Computed values

bare Co(0001), reaction [C2H3O2]* + Ru(tmm)(CO)3 → [C2H3O2]Ru(tmm)(CO)2* + CO (Ru(tmm)(CO)3 = tricarbonyl(trimethylenemethane)ruthenium) at a full inhibitor layer of acetic acid (bound by AcOH → C2H3O2* + ½ H2; 6.8 per nm²), 1.47 nm² cell; optB88-vdW//r²SCAN+rVV10 (remark: not checked against measurements; from a constrained structure, not a true saddle); ETS relative to the separated reactants: 1.48 eV; transition-state energy relative to the adsorbed state: 2.07 eV
S_Ti in TiSi2(111) (C54 phase, Si-terminated, site depth 4.7 Å), lattice constants ordered a < b < c, sulfur displaced from the site upon relaxation; rev-vdW-DF2 (remark: this method missed its lab check on pure metals; the clean surface is partly reconstructed); substitution energy of S for Ti (S referenced to gas-phase H2S minus H2, Ti to solid Ti): 3.63 eV
amorphous InGaZnO4 of low density (5.53 g/cm³), H atom (neighbours Ga at 1.61 Å (which has 3 O), In at 1.96 Å (4 O); nearest O at 2.59 and 2.63 Å) at an O vacancy holding one H (charge 0; as H on metal; the missing O was bonded to 1 In and 2 Ga; nearest metals Ga at 1.6 Å, In at 2.1 Å, Ga at 2.4 Å, In at 3.5 Å and Zn at 3.5 Å); HSE06 on r²SCAN geometries (remark: a learned potential made the glass; this form is never the stable one in HSE06); s contribution to the local spin moment in the PAW sphere: 0.001 electrons
gas-phase reaction Ga(vinyl)Cl2 → GaHCl2 + C2H2; transition-state theory on CCSD(T)//PBE0-D3(BJ) (remark: not checked against measurements); lg(k∞/s⁻¹) at T = 200 °C: -15.1; lg(k∞/s⁻¹) at T = 300 °C: -10.1; lg(k∞/s⁻¹) at T = 400 °C: -6.6
Me2S2 adsorbed on hydroxylated α-Al2O3(0001), with 15.3 bridging OH per nm², molecularly adsorbed at 0.73 per nm²; HSE06-D3//r²SCAN+rVV10 (remark: not checked against measurements); ΔE_ads (negative means binding): -0.68 eV
polar Pca2₁ ZrO2 with cation-site fractions of 6.25% Al and 6.25% Ta, σ = 0, single SQS configuration, Zr28Al2Ta2O64; PBEsol (remark: not checked against measurements); B_VRH: 192 GPa; arithmetic mean of the Voigt and Reuss shear moduli: 96 GPa
gaseous methylaluminium (AlMe), Al atom (bonded to C), free molecule; HSE06 ΔSCF on r²SCAN+rVV10 geometries (remark: its lab check passed, but lacked some of these elements; its calibration, in a metal, may not carry over); EB(Al 2p3/2) (E_vac = 0, calibrated to one experimental line): 80.81 eV
splitting of Ru(C2H4)Cl(CO)3* into co-products RuCl(CO)3* and C2H4* on the (0001) face of ruthenium; harmonic transition-state theory on rev-vdW-DF2 (remark: this method missed its lab check on barriers; only an estimate, as no saddle converged); log10(k_rev/s⁻¹) at 300 °C, per site at unit coverages: 1.6
Al(CH3)3* + MoF6* → Al(CH3)3F* + MoF5* on Mo(110); harmonic transition-state theory on optB88-vdW//rev-vdW-DF2 (remark: the same calculation in rev-vdW-DF2 missed its lab check on barriers; an adsorbed state has a lower form, perhaps behind a barrier; only an estimate, as no saddle converged); log₁₀(k1/s⁻¹), forward step, per site with θ = 1 for each adsorbed reactant, T = 200 °C: 13.0; log₁₀(k1/s⁻¹), forward step, per site with θ = 1 for each adsorbed reactant, T = 300 °C: 13.1; log₁₀(k1/s⁻¹), forward step, per site with θ = 1 for each adsorbed reactant, T = 400 °C: 13.1
gas-phase dissociation Ta(NtBu)(OH)2 → Ta(OH)2 + NtBu; ωB97M-V//ωB97X-D3(BJ) (remark: not checked against measurements; a ground state's spin is unsure); dissociation energy at 0 K: 5.56 eV
gas-phase dissociative ionization e⁻ + Mo(NtBu)Me → Mo(NtBu)⁺ + CH3 + 2 e⁻; B2GP-PLYP-D3(BJ)//ωB97X-D3(BJ) (remark: not checked against measurements; spin-contaminated); minimum energy thermochemically required for the reaction at 0 K: 8.83 eV
4H-carborundum (space group P63mc), carbon on the silicon site paired with a fluorine atom occupying a carbon lattice site, charge-state-specific ground-state geometry; r²SCAN (remark: not checked against measurements); lowest diagonal component of the elastic dipole tensor in its principal axes, for charge state +2 and a Fermi level at the valence band edge (positive if it swells the crystal): -14.8 eV; elastic dipole tensor, middle principal component, q = +2, EF at VBM, positive if the defect expands the lattice: -9.5 eV; highest principal component of the elastic dipole tensor, P_max (charge state +2, Fermi level at the valence band maximum, positive for expansion of the host): 9.4 eV
Σ37 (743)[-111] symmetric tilt grain boundary in bcc Ta; RPBE (remark: the same calculation in r2SCAN missed its lab check; may depend on the cell's size); grain boundary energy per unit area: 0.803 J/m^2
aqueous cleavage of the Si-O bond of Si(OH)2-O in the ring Si(OH)2O(SiH2O)4 (a cluster model of SiO2) by HF with H3O⁺, with 3 extra water molecules treated explicitly, 1 mol L⁻¹ preassembled etchant, via an associative pathway; r²SCAN-D4/SMD//B3LYP-D4 (remark: this method missed its lab check); relative Gibbs energy of the pre-reactive complex (25 °C, separated reactants as zero): 19.6 kJ mol⁻¹; Gibbs free energy difference ΔG at 25 °C of transition state 1 (Si-F formation accompanied by H transfer) with respect to the sum of the isolated reactants: 61.3 kJ mol⁻¹; free energy of intermediate 1 (adduct) at 25 °C with respect to the separated reactants: 38.9 kJ mol⁻¹; relative free energy of the second transition structure (H transfer) at 25 °C, with the sum of the isolated reactants set to zero: 42.3 kJ mol⁻¹; ΔG of the second intermediate vs. separated reactants (adduct, 25 °C): 24.8 kJ mol⁻¹; free energy of the third transition state (2 hydrogen transfers) relative to the isolated reactants at 25 °C: 34.3 kJ mol⁻¹
CpH adsorbed on W(110); rev-vdW-DF2; ΔZPE_ads: -0.03 eV; net charge of the adsorbed species by Bader analysis: -1.02 e; adsorption-induced work function change at a coverage of one adsorbate per 1.14 nm²: -0.73 eV; highest harmonic vibrational frequency of the adsorbate: 3051 cm^-1
reaction CH2Br(g) → CHBr(g) + H(g); r²SCAN-D4//ωB97X-D3(BJ) (remark: not checked against measurements; a ground state's spin is unsure); dissociation energy at 0 K: 4.42 eV
cubic elemental silicon (Si) (space group Fd-3m), Al interstitial at the 90° Shockley partial dislocation, Burgers vector 1/6⟨112⟩, line along ⟨110⟩, glide plane (111), core structure: glide set, with the double-period reconstruction, one defect per 15.4 Å of line; r²SCAN; shortest bond length of Al at the dislocation core in the +1 charge state: 2.64 angstrom; Löwdin charge on Al at the dislocation core in charge state +1: 0.23 e; distance r from the core center, most stable site, charge state +1: 1.8 angstrom; ΔV/V (Voronoi) of its most favorable site in the clean core (q = +1): 3.4 %
O vacancy near the interface of monoclinic HfO2 with its (001) face on amorphous SiO2, 2.2 Å into the amorphous SiO2 from interface 1, total charge 0, reaction: among the atoms of Si-Si + a free H atom, a step that breaks Si-Si and Si-O and forms Si-H; LC-ωPBE + transition-state theory with a kT/h prefactor (remark: one path at one site in one model; a more direct path may be much lower; not checked against measurements); log10(k_reverse [s⁻¹]) at 125 °C, incl. ZPE: -0.6; log10(k_reverse [s⁻¹]) at 400 °C, incl. ZPE: 5.1
amorphous In-Ga oxide (In:Ga = 1:1), Ga atom (bonded to 4 O; 3.99 Å from the defect) at interstitial H (charge +1; as a hydroxyl; nearest metals Ga at 2.4 Å, In at 2.6 Å, Ga at 2.9 Å, In at 3.0 Å and In at 3.2 Å); r²SCAN (remark: such values missed their lab check; a learned potential made the glass); nuclear quadrupole coupling constant C_Q of ⁷¹Ga: -18.7 MHz; electric-field-gradient (EFG) asymmetry η: 0.84
amorphous SiO2 with 4.1 OH/nm², reaction O-H* + MoO2Br2 → O-MoOBr2(OH)*, 1.45 nm² slab cell, gas phase at 10 Pa; transition-state theory on rev-vdW-DF2//r²SCAN+rVV10 (remark: this method missed its lab check on sticking probabilities; one patch of a glass that a learned potential made; the product can fall back, so it assumes a further step that takes 1 s; the slab has a lower form; with estimated vibrations); log10 of the net rate per site in s⁻¹ at 150 °C, ignoring competing reactions: -11.1; log10 of the net rate per site in s⁻¹ at 250 °C, ignoring competing reactions: -11.7; log10 of the net rate per site in s⁻¹ at 350 °C, ignoring competing reactions: -12.1; log10 of the net rate per site in s⁻¹ at 450 °C, ignoring competing reactions: -12.4
elementary step SiF2N(CH3)2* + * → N(CH3)2* + SiF2* on Si-terminated Mo3Si(110); harmonic transition-state theory on r²SCAN+rVV10//rev-vdW-DF2 (remark: the same calculation in rev-vdW-DF2 missed its lab check on barriers); log10(kf/s⁻¹) at 200 °C: 3.9; log10(kf/s⁻¹) at 300 °C: 5.6; log10(kf/s⁻¹) at 400 °C: 6.8; log10(k_rev/s⁻¹) at 300 °C, per site at unit coverages: 11.0
an adlayer of RuCp on Al-terminated RuAl(100), 1.07 nm² cell; r²SCAN+rVV10//rev-vdW-DF2 (remark: not checked against measurements); adlayer formation energy per adsorbate at 0.9/nm², with bulk Ru, gaseous CH4 and gaseous H2 as reference states: 5.60 eV; adlayer formation energy per adsorbate at 1.9/nm², with bulk Ru, gaseous CH4 and gaseous H2 as reference states: 5.52 eV; adlayer formation energy per adsorbate at 2.8/nm², with bulk Ru, gaseous CH4 and gaseous H2 as reference states: 5.52 eV; adlayer formation energy per adsorbate at 3.7/nm², with bulk Ru, gaseous CH4 and gaseous H2 as reference states: 5.73 eV
clean (100)-oriented TiN surface, reaction [C4H9S]* + Ru(chd)(CO)3 → [C4H9S]Ru(chd)(CO)2* + CO (Ru(chd)(CO)3 = tricarbonyl(1,3-cyclohexadiene)ruthenium) at a full inhibitor layer of butanethiol (bound by BuSH → C4H9S* + ½ H2; 5.6 per nm²), less one molecule per cell,, 1.78 nm² surface unit cell; r²SCAN+rVV10 (remark: not checked against measurements; other bonds change too; the reference layer relaxed to a lower form); ΔE, separated reactants → adsorbed products: 1.10 eV; net reaction energy with reactants and products at infinite separation: 1.11 eV
an O vacancy near the interface of SiO2 on the polar faces of 4H-SiC, 0.4 Å into the amorphous SiO2 from interface 2, the C face, (000-1), of 4H-SiC against SiO2, total charge 0, reaction: Si-C + H2 → Si-H + H-C; r²SCAN+rVV10 (remark: one path at one site in one model; not checked against measurements); EIS relative to neutral site + H2(g): 0.58 eV; ETS − E(site⁰) − E(H2, gas): 1.37 eV; final-state energy, EFS, with the bare neutral site and H2 in the gas phase as the energy zero: -1.31 eV